When orthorhombic PdSrNa4 (No. 63) is calculated with r2SCAN, the ratio of the second-greatest to the greatest of the three principal plasma energies is 0.83, the share of sunlight that a flat surface absorbs is 22 %, the transmittance of daylight through a film 10 nm thick is 69 %, the plasmonic quality −ε1/ε2 at 633 nm is 2.28, the reflectance at 633 nm is 77 % and the contrast of the reflectance between polarisations at 633 nm is 17 points. We ran r²SCAN+rVV10 on Ba7LaSi16 (P-3m1) and found that its ratio of the second-greatest to the greatest of the three principal plasma energies is 1, its share of sunlight that a flat surface absorbs is 55 %, its transmittance of daylight through a film 10 nm thick is 32 %, its plasmonic quality −ε1/ε2 at 633 nm is 0.00, its reflectance at 633 nm is 43 % and its contrast of the reflectance between polarisations at 633 nm is 3 points. When InSn4Bi4Sb3 (P3m1) is calculated with r²SCAN+rVV10, the ratio of the second-greatest to the greatest of the three principal plasma energies is 0.86, the share of sunlight that a flat surface absorbs is 15 %, the transmittance of daylight through a film 10 nm thick is 14 %, the plasmonic quality −ε1/ε2 at 633 nm is 1.61, the reflectance at 633 nm is 85 % and the contrast of the reflectance between polarisations at 633 nm is 3 points. When tetragonal Al29Ag7Ta4 (No. 123) is calculated with r2SCAN, the ratio of the second-greatest to the greatest of the three principal plasma energies is 1, the share of sunlight that a flat surface absorbs is 23 %, the transmittance of daylight through a film 10 nm thick is 17 %, the plasmonic quality −ε1/ε2 at 633 nm is 0.88, the reflectance at 633 nm is 75 % and the contrast of the reflectance between polarisations at 633 nm is 1 points. We ran r2SCAN on trigonal Pd5NiMg6 (No. 164) and found that its ratio of the second-greatest to the greatest of the three principal plasma energies is 0.99, its share of sunlight that a flat surface absorbs is 26 %, its transmittance of daylight through a film 10 nm thick is 40 %, its plasmonic quality −ε1/ε2 at 633 nm is 1.10, its reflectance at 633 nm is 70 % and its contrast of the reflectance between polarisations at 633 nm is 1 points. When monoclinic KTe2 (No. 15) is calculated with r2SCAN (remark: only rough, in a semimetal), the ratio of the second-greatest to the greatest of the three principal plasma energies is 0.91. When orthorhombic Cd2Li (No. 71) is calculated with r2SCAN, the ratio of the second-greatest to the greatest of the three principal plasma energies is 0.98, the share of sunlight that a flat surface absorbs is 25 %, the transmittance of daylight through a film 10 nm thick is 22 %, the plasmonic quality −ε1/ε2 at 633 nm is 0.72, the reflectance at 633 nm is 69 % and the contrast of the reflectance between polarisations at 633 nm is 19 points. When orthorhombic Au3AgCs3 (No. 63) is calculated with r2SCAN, the ratio of the second-greatest to the greatest of the three principal plasma energies is 0.54, the share of sunlight that a flat surface absorbs is 60 %, the plasmonic quality −ε1/ε2 at 1064 nm is 0.31, the reflectance at 1064 nm is 48 % and the contrast of the reflectance between polarisations at 1064 nm is 43 points. We ran r2SCAN on orthorhombic CuPS (No. 62) (remark: only rough, in a semimetal) and found that its ratio of the second-greatest to the greatest of the three principal plasma energies is 0.41. We ran r2SCAN on orthorhombic ZnMg2 (No. 58) and found that its ratio of the second-greatest to the greatest of the three principal plasma energies is 0.92, its share of sunlight that a flat surface absorbs is 15 %, its transmittance of daylight through a film 10 nm thick is 16 %, its plasmonic quality −ε1/ε2 at 633 nm is 1.89, its reflectance at 633 nm is 87 % and its contrast of the reflectance between polarisations at 633 nm is 3 points. When orthorhombic Pb3SbTe2 (No. 71) is calculated with r²SCAN+rVV10, the ratio of the second-greatest to the greatest of the three principal plasma energies is 0.65, the share of sunlight that a flat surface absorbs is 36 %, the plasmonic quality −ε1/ε2 at 350 nm is 1.61, the reflectance at 350 nm is 75 % and the contrast of the reflectance between polarisations at 350 nm is 2 points. When orthorhombic Bi3SiS6 (No. 36) is calculated with r²SCAN+rVV10, the ratio of the second-greatest to the greatest of the three principal plasma energies is 0.97, the share of sunlight that a flat surface absorbs is 68 %, the transmittance of daylight through a film 10 nm thick is 58 %, the plasmonic quality −ε1/ε2 at 633 nm is 0.00, the reflectance at 633 nm is 27 % and the contrast of the reflectance between polarisations at 633 nm is 3 points. We ran r2SCAN on trigonal Hf7C5Cl4 (No. 164) and found that its ratio of the second-greatest to the greatest of the three principal plasma energies is 1, its share of sunlight that a flat surface absorbs is 56 %, its transmittance of daylight through a film 200 nm thick is 3 %, its plasmonic quality −ε1/ε2 at 555 nm is 0.00, its reflectance at 555 nm is 19 % and its contrast of the reflectance between polarisations at 555 nm is 2 points. We ran r²SCAN+rVV10 on SnBi8Se (R-3m) and found that its ratio of the second-greatest to the greatest of the three principal plasma energies is 1, its share of sunlight that a flat surface absorbs is 5 %, its transmittance of daylight through a film 10 nm thick is 23 %, its plasmonic quality −ε1/ε2 at 633 nm is 6.70, its reflectance at 633 nm is 95 % and its contrast of the reflectance between polarisations at 633 nm is 1 points. We ran r2SCAN on rhombohedral CuGeAsSe (No. 160) and found that its ratio of the second-greatest to the greatest of the three principal plasma energies is 1, its share of sunlight that a flat surface absorbs is 65 %, its transmittance of daylight through a film 200 nm thick is 1 %, its plasmonic quality −ε1/ε2 at 555 nm is 0.00, its reflectance at 555 nm is 34 % and its contrast of the reflectance between polarisations at 555 nm is 3 points. We ran r2SCAN on hexagonal Ta4Sr3KO12 (No. 187) (remark: only rough, in a semimetal) and found that its ratio of the second-greatest to the greatest of the three principal plasma energies is 0.30. When In3GaBi4 (P-43m) is calculated with r2SCAN, the ratio of the second-greatest to the greatest of the three principal plasma energies is 1, the share of sunlight that a flat surface absorbs is 46 %, the transmittance of daylight through a film 200 nm thick is 0.00 %, the plasmonic quality −ε1/ε2 at 555 nm is 0.00, the reflectance at 555 nm is 54 % and the contrast of the reflectance between polarisations at 555 nm is 0 points. When cubic InCa2Sb13 (No. 225) is calculated with r²SCAN+rVV10, the ratio of the second-greatest to the greatest of the three principal plasma energies is 1, the share of sunlight that a flat surface absorbs is 15 %, the transmittance of daylight through a film 10 nm thick is 28 %, the plasmonic quality −ε1/ε2 at 532 nm is 2.45, the reflectance at 532 nm is 84 % and the contrast of the reflectance between polarisations at 532 nm is 0 points. When orthorhombic Al2ZnPtPd2 (No. 26) is calculated with r2SCAN, the ratio of the second-greatest to the greatest of the three principal plasma energies is 0.98, the share of sunlight that a flat surface absorbs is 26 %, the transmittance of daylight through a film 10 nm thick is 58 %, the plasmonic quality −ε1/ε2 at 800 nm is 4.76, the reflectance at 800 nm is 92 % and the contrast of the reflectance between polarisations at 800 nm is 1 points. We ran r2SCAN on trigonal Ga2Zn7Cu9 (No. 162) and found that its ratio of the second-greatest to the greatest of the three principal plasma energies is 1, its share of sunlight that a flat surface absorbs is 23 %, its transmittance of daylight through a film 10 nm thick is 34 %, its plasmonic quality −ε1/ε2 at 633 nm is 0.70, its reflectance at 633 nm is 57 % and its contrast of the reflectance between polarisations at 633 nm is 4 points. When rhombohedral Al4Cu2Li (No. 166) is calculated with r2SCAN, the ratio of the second-greatest to the greatest of the three principal plasma energies is 0.99, the share of sunlight that a flat surface absorbs is 39 %, the transmittance of daylight through a film 10 nm thick is 12 %, the plasmonic quality −ε1/ε2 at 800 nm is 0.00, the reflectance at 800 nm is 36 % and the contrast of the reflectance between polarisations at 800 nm is 3 points. When B8 beryllium telluride is calculated with r2SCAN, the ratio of the second-greatest to the greatest of the three principal plasma energies is 0.69, the share of sunlight that a flat surface absorbs is 57 %, the transmittance of daylight through a film 200 nm thick is 0.00 %, the plasmonic quality −ε1/ε2 at 555 nm is 0.00, the reflectance at 555 nm is 55 % and the contrast of the reflectance between polarisations at 555 nm is 12 points. When rhombohedral Sc2Y2BaLi2Te6 (No. 166) is calculated with r2SCAN, the ratio of the second-greatest to the greatest of the three principal plasma energies is 1, the share of sunlight that a flat surface absorbs is 60 %, the transmittance of daylight through a film 10 nm thick is 85 %, the plasmonic quality −ε1/ε2 at 633 nm is 0.13, the reflectance at 633 nm is 25 % and the contrast of the reflectance between polarisations at 633 nm is 42 points. We ran r²SCAN+rVV10 on rhombohedral PtTe3 (No. 166) and found that its ratio of the second-greatest to the greatest of the three principal plasma energies is 0.94, its share of sunlight that a flat surface absorbs is 18 %, its transmittance of daylight through a film 10 nm thick is 19 %, its plasmonic quality −ε1/ε2 at 532 nm is 1.36, its reflectance at 532 nm is 79 % and its contrast of the reflectance between polarisations at 532 nm is 2 points.